Relaxed structures from a DFT study of a Ge dangling bond (backed by three Si) near the interface of SiO2 on relaxed Si0.75Ge0.25(001)

They can include metastable forms and reference structures, such as a clean host or a free molecule. Learned potentials proposed many of the starting structures, and made any amorphous part.

A reaction's end (Ge24H5O72Si112, charge +1), relaxed in r2SCAN:
213
Lattice="10.9898 0 0 0 10.9898 0 0.0872 0.6446 30.3031" pbc="T T T"
H 2.706 8.305 0.001
O 10.586 5.23 0.124
O 10.924 0.36 0.264
O 5.284 9.091 0.383
O 3.46 10.9 0.432
Ge 6.577 1.199 0.534
Ge 1.71 7.29 0.555
Si 4.69 4.7 0.694
Si 6.581 6.246 0.718
Si 9.869 10.187 0.774
Si 0.95 1.514 0.863
Si 9.486 4.335 0.925
Si 5.766 8.213 1.707
Si 2.704 0.375 1.859
Si 5.568 2.897 1.936
Si 2.874 5.68 1.89
Si 0.096 8.485 1.926
Si 8.194 0.197 2.029
Si 10.819 2.952 2.207
Si 8.192 5.645 2.276
Si 4.207 7.093 3.229
Si 4.135 1.601 3.282
Si 1.443 4.323 3.276
Si 9.675 7.136 3.326
Si 6.93 9.658 3.257
Si 1.515 9.8 3.264
Si 9.51 1.533 3.485
Si 6.907 4.138 3.476
Ge 5.5 0.105 4.606
Si 2.854 8.438 4.649
Ge 0.045 0.125 4.681
Si 2.791 2.96 4.673
Ge 5.49 5.638 4.687
Ge 0.047 5.689 4.674
Si 8.322 8.445 4.72
Si 8.262 2.893 4.888
Ge 6.86 1.477 6.142
Ge 1.425 1.573 6.075
Si 4.118 4.291 6.11
Si 9.672 4.308 6.123
Ge 6.935 7.037 6.079
Ge 1.452 7.084 6.073
Si 4.153 9.777 6.078
Si 9.662 9.775 6.123
Si 5.53 8.431 7.443
Si 2.803 0.164 7.451
Si 0.042 2.939 7.471
Si 5.49 2.918 7.473
Si 2.784 5.67 7.472
Si 8.302 5.662 7.48
Si 0.043 8.425 7.48
Si 8.302 11.133 7.493
Si 4.132 1.558 8.829
Si 9.654 1.563 8.817
Si 1.423 4.288 8.82
Si 6.922 4.267 8.807
Si 4.153 7.066 8.8
Si 9.643 7.058 8.828
Si 1.439 9.784 8.822
Si 6.916 9.77 8.816
Si 2.798 2.947 10.185
Si 8.308 2.93 10.182
Ge 11.001 5.638 10.193
Ge 5.516 5.657 10.169
Si 2.812 8.427 10.191
Si 8.276 8.433 10.178
Ge 0.045 11.163 10.203
Ge 5.534 11.162 10.195
Ge 1.448 1.6 11.62
Ge 6.944 1.587 11.615
Si 4.142 4.292 11.578
Si 9.634 4.265 11.604
Ge 1.431 7.027 11.585
Ge 6.906 7.063 11.586
Si 4.164 9.781 11.585
Si 9.623 9.778 11.556
Si 8.275 5.653 12.939
Si 10.968 8.396 12.891
Si 0.039 2.967 13.007
Si 5.544 3.009 12.96
Si 2.782 5.609 12.985
Si 5.5 8.421 12.978
Si 2.854 11.178 12.952
Si 8.326 11.155 12.969
Si 1.372 9.784 14.141
Si 4.247 1.602 14.301
Si 9.655 1.594 14.331
Si 4.079 7.048 14.311
Si 9.649 6.983 14.283
Si 6.963 9.745 14.286
Si 1.434 4.273 14.428
Si 6.869 4.411 14.358
Si 8.285 3.027 15.624
Si 2.643 8.423 15.564
Si 8.334 8.379 15.643
Ge 0.073 11.142 15.638
Si 2.814 2.834 15.748
Ge 5.672 11.175 15.658
Ge 0.062 5.731 15.808
Ge 5.464 5.818 15.797
Ge 3.743 10.15 16.709
Si 2.004 0.827 16.848
Si 10.116 9.337 16.844
Si 7.11 1.586 16.993
Si 0.881 7.703 16.969
Si 4.193 4.24 17.077
Si 6.886 7.265 17.144
Ge 9.744 4.148 17.172
H 10.748 3.087 17.641
O 8.364 0.974 17.896
O 7.531 6.15 18.134
O 3.297 5.063 18.231
O 6.308 8.415 18.188
H 3.93 9.748 18.162
Si 5.463 2.63 18.251
O 9.716 9.757 18.4
O 1.839 0.69 18.518
O 1.12 7.599 18.624
O 4.348 1.502 18.696
Si 8.739 5.432 18.925
Si 8.835 10.944 19.051
O 0.88 5.112 19.343
Si 2.906 1.509 19.423
O 2.245 2.961 19.446
Si 2.374 4.536 19.453
O 9.765 6.587 19.457
O 6.058 3.189 19.655
Si 0.376 6.614 19.669
Si 6.459 9.091 19.65
O 7.47 10.343 19.682
O 9.725 0.714 20.193
O 5.01 9.611 20.2
O 8.078 4.749 20.252
Si 6.622 4.231 20.723
O 7.009 8.027 20.764
O 3.15 1.046 20.947
O 2.972 4.931 20.901
O 5.546 5.427 20.891
O 3.795 7.399 20.885
O 0.768 6.934 21.206
Si 4.114 5.915 21.43
Si 4.204 8.872 21.398
Si 10.262 11.292 21.661
O 9.964 9.712 21.823
O 2.88 9.65 21.889
O 0.851 0.482 21.963
O 6.784 3.436 22.116
Si 2.433 11.196 22.11
Si 6.761 8.054 22.365
O 5.277 8.681 22.63
O 9.429 1.1 22.796
Si 0.43 6.654 22.751
O 6.923 6.554 22.925
O 4.049 5.926 23.052
O 10.09 7.476 23.119
Si 9.452 8.933 23.128
O 10.96 5.153 23.155
O 7.842 8.954 23.157
O 2.96 0.611 23.595
Si 6.353 3.1 23.622
O 4.986 2.253 23.714
O 1.725 7.042 23.67
Si 9.037 1.826 24.177
O 7.472 2.15 24.261
O 9.905 3.154 24.328
Si 3.083 6.385 24.262
O 6.216 4.496 24.438
Si 10.058 4.74 24.441
Si 7.077 5.866 24.374
O 9.985 9.574 24.49
Si 3.911 1.447 24.588
O 8.624 5.481 24.578
O 2.779 5.102 25.179
O 3.846 7.482 25.215
O 3.019 2.505 25.406
O 9.309 0.904 25.476
O 6.492 6.943 25.459
O 4.616 11.471 25.731
O 10.861 5.086 25.796
Si 10.039 10.507 25.761
O 0.644 10.782 26.009
Si 3.188 3.912 26.172
Si 5.16 7.509 26.189
H 2.688 9.283 26.533
O 5.274 9.077 26.664
O 4.657 4.097 26.81
Si 4.593 10.489 26.998
O 9.43 9.795 27.078
O 2.867 10.064 27.091
Si 10.617 5.027 27.382
Si 1.374 10.909 27.42
O 2.252 3.9 27.465
O 4.91 6.62 27.509
O 9.124 5.536 27.742
O 1.667 1.403 27.845
O 10.812 3.493 27.948
Si 5.173 5.078 27.989
O 0.698 6.061 28.049
O 6.73 4.69 28.116
Si 1.307 2.934 28.31
O 4.877 11.091 28.448
Si 10.052 9.49 28.54
O 0.635 10.006 28.502
Si 7.977 5.376 28.867
O 10.126 7.941 28.895
O 4.44 4.911 29.419
Si 0.319 6.918 29.383
O 7.423 6.777 29.514
H 7.33 2.345 29.564
O 9.256 10.298 29.672
O 1.619 2.999 29.873
O 8.552 4.415 30.053
Si 5.016 11.211 30.127

A reaction's end (Ge24H5O72Si112, charge +1), relaxed in r2SCAN:
213
Lattice="10.9898 0 0 0 10.9898 0 0.0872 0.6446 30.3031" pbc="T T T"
H 2.988 8.309 0.006
O 10.481 5.43 0.098
O 10.92 0.345 0.298
O 5.225 9.096 0.416
O 3.49 10.939 0.377
Ge 6.593 1.194 0.529
Ge 1.411 7.055 0.649
Si 4.693 4.681 0.663
Si 6.569 6.25 0.687
Si 0.961 1.515 0.819
Si 9.846 10.194 0.787
Si 9.473 4.389 0.89
Si 5.776 8.221 1.703
Si 2.732 0.39 1.804
Si 5.578 2.89 1.924
Si 2.91 5.653 1.912
Si 8.19 0.216 2.042
Si 0.04 8.519 1.996
Si 10.832 2.986 2.141
Si 8.163 5.646 2.27
Si 4.213 7.12 3.229
Si 1.553 9.816 3.247
Si 4.14 1.598 3.266
Si 1.425 4.322 3.285
Si 6.934 9.665 3.261
Si 9.642 7.115 3.36
Si 9.525 1.571 3.452
Si 6.896 4.135 3.472
Ge 0.052 0.143 4.649
Ge 5.498 0.107 4.602
Si 2.798 2.954 4.664
Ge 5.48 5.632 4.681
Ge 0.042 5.687 4.689
Si 2.856 8.446 4.655
Si 8.308 8.452 4.736
Si 8.266 2.898 4.878
Ge 6.867 1.475 6.132
Ge 1.427 1.57 6.068
Si 4.115 4.287 6.108
Si 9.667 4.301 6.13
Ge 6.923 7.033 6.081
Ge 1.455 7.086 6.074
Si 4.159 9.781 6.082
Si 9.673 9.786 6.107
Si 2.804 0.163 7.45
Si 5.528 8.428 7.447
Si 0.043 2.931 7.47
Si 5.496 2.913 7.466
Si 2.783 5.666 7.471
Si 8.297 5.658 7.481
Si 0.044 8.43 7.473
Si 8.307 11.131 7.485
Si 4.137 1.553 8.824
Si 9.658 1.554 8.816
Si 1.425 4.28 8.818
Si 6.924 4.258 8.807
Si 4.155 7.058 8.8
Si 9.645 7.056 8.82
Si 1.442 9.78 8.821
Si 6.924 9.763 8.812
Si 2.803 2.939 10.183
Si 8.312 2.919 10.181
Ge 5.517 5.646 10.168
Ge 10.999 5.63 10.188
Si 2.815 8.419 10.188
Si 8.279 8.424 10.177
Ge 0.047 11.154 10.203
Ge 5.539 11.154 10.191
Ge 1.454 1.589 11.616
Ge 6.95 1.573 11.615
Si 4.148 4.278 11.579
Si 9.639 4.252 11.603
Ge 1.437 7.013 11.58
Ge 6.913 7.047 11.583
Si 4.171 9.77 11.58
Si 9.629 9.765 11.556
Si 8.275 5.632 12.938
Si 10.974 8.379 12.887
Si 2.86 11.167 12.947
Si 0.048 2.953 13.008
Si 5.551 2.993 12.961
Si 2.787 5.595 12.983
Si 5.505 8.404 12.971
Si 8.331 11.138 12.97
Si 1.382 9.768 14.132
Si 4.254 1.585 14.3
Si 9.661 1.579 14.329
Si 4.087 7.03 14.307
Si 9.658 6.957 14.273
Si 6.969 9.72 14.282
Si 1.45 4.252 14.432
Si 6.874 4.389 14.369
Si 8.294 3.002 15.635
Si 8.34 8.346 15.631
Si 2.652 8.408 15.554
Ge 0.082 11.124 15.627
Ge 5.674 11.15 15.649
Si 2.837 2.82 15.76
Ge 0.066 5.701 15.802
Ge 5.46 5.796 15.803
Ge 3.75 10.13 16.709
Si 2.013 0.809 16.84
Si 10.122 9.31 16.819
Si 0.885 7.679 16.944
Si 7.106 1.553 16.989
Si 4.2 4.234 17.12
Si 6.905 7.22 17.139
Ge 9.761 4.119 17.185
H 10.777 3.061 17.633
O 8.343 0.907 17.884
O 7.533 6.08 18.113
O 3.259 5.045 18.241
O 6.346 8.374 18.178
H 3.95 9.728 18.16
Si 5.487 2.61 18.28
O 9.725 9.711 18.374
O 1.836 0.673 18.502
O 1.115 7.588 18.592
O 4.325 1.515 18.674
Si 8.746 5.4 18.936
Si 8.848 10.894 19.043
Si 2.888 1.505 19.416
O 2.196 2.947 19.437
O 0.866 5.138 19.414
O 9.748 6.591 19.431
Si 2.346 4.523 19.481
O 6.165 3.052 19.688
Si 0.357 6.652 19.674
Si 6.491 9.018 19.659
O 7.506 10.27 19.702
O 9.772 0.685 20.136
O 5.034 9.524 20.187
O 8.105 4.708 20.265
Si 6.661 4.15 20.748
O 5.548 5.322 20.794
O 7.024 7.924 20.75
O 3.169 1.028 20.922
O 2.969 4.884 20.921
O 3.832 7.318 20.953
O 0.707 7.101 21.182
Si 4.163 5.815 21.442
Si 4.242 8.81 21.415
Si 10.299 11.296 21.622
O 9.866 9.757 21.838
O 2.934 9.62 21.876
O 0.896 11.382 21.92
Si 2.485 11.164 22.099
O 6.792 3.422 22.175
Si 6.773 7.93 22.354
O 5.332 8.643 22.627
O 9.55 1.216 22.713
Si 0.569 6.831 22.762
O 6.814 6.425 22.926
O 10.997 5.36 23.124
O 4.176 5.723 23.06
O 7.901 8.715 23.167
Si 9.466 9.028 23.212
O 10.466 7.806 23.409
O 1.974 7.048 23.521
O 3.027 0.619 23.556
Si 6.44 3.038 23.699
O 5.006 2.321 23.825
O 9.572 3.451 23.952
Si 9.101 1.939 24.072
O 7.497 1.932 24.218
Si 3.21 6.296 24.227
Si 10.027 4.919 24.337
Si 7.134 5.894 24.423
O 9.632 9.929 24.509
Si 3.938 1.418 24.625
O 6.517 4.403 24.584
O 8.736 5.858 24.571
O 2.74 5.053 25.135
O 3.966 7.368 25.168
O 9.733 1.309 25.427
O 2.98 2.443 25.424
O 6.535 6.931 25.521
O 10.819 4.915 25.744
O 4.64 11.441 25.739
Si 10.117 10.769 25.752
O 0.729 10.624 25.956
Si 3.12 3.87 26.149
Si 5.187 7.517 26.216
O 5.285 9.065 26.689
O 4.581 4.089 26.811
Si 4.521 10.456 27.026
O 9.41 10.195 27.102
Si 10.534 4.96 27.316
O 2.945 10.168 27.3
O 2.143 3.881 27.415
Si 1.486 10.818 27.371
O 4.916 6.614 27.54
O 9.052 5.517 27.674
O 1.444 1.38 27.756
O 10.713 3.489 27.997
Si 5.117 5.064 27.977
O 0.598 6.038 27.963
O 6.666 4.639 28.16
Si 1.215 2.885 28.251
O 5.062 11.092 28.439
Si 10.049 9.631 28.468
O 0.651 10.004 28.509
O 10.038 8.027 28.641
Si 7.933 5.361 28.828
Si 0.156 6.982 29.182
O 4.38 4.897 29.417
O 7.414 6.768 29.494
H 7.384 2.357 29.59
O 9.253 10.267 29.714
O 1.601 2.965 29.811
H 2.489 9.166 29.861
O 8.573 4.438 30.018
Si 5.055 11.217 30.075
